Simulation summary

With DFT (r2SCAN), we obtain for a (1 0 -1) slab of Zn2(BO3)(OH) (space group No. 4) (OH-terminated, with Zn beneath, from the bulk band edges) an ionization potential (IP) of 5.65 eV.
With DFT (r2SCAN), we obtain for V3O5F (space group No. 31) a heat of formation of -2.76 eV per atom.
With DFT (r2SCAN), we obtain for a (0 1 0) slab of Y3GaO (space group No. 63) (terminated by half a layer of O, with Y beneath) a surface energy per unit area of 1.04 J/m².
Calculations on a neutral vacancy on the beryllium sublattice (V_Be) in ordered BeTe0.6Se0.4 (space group No. 119) (in the beryllium-rich limit, 4e position at fractional coordinates 0, 0, 0.2) with DFT (r2SCAN) yield an unrelaxed formation energy E_f of 2.49 eV.